First-principles data

r²SCAN predicts that N_O in a-InGaZnO4 (cooling rate 3 K/ps) (parent site O, CN = 4: Zn (1.97 Å), In (2.10, 2.27, 2.45 Å)) (remark: a learned potential made the glass; not checked against measurements, and a related check on crystals missed; a single hole may be bound too weakly; one site in one model) has a transition level ε(+1/0) measured down from the CBM of 0.75 eV, a transition level ε(0/-1) measured down from the CBM of 0.33 eV, a transition level ε(+1/0) measured from the VBM of 0.68 eV and a transition level ε(0/-1) measured from the VBM of 1.10 eV.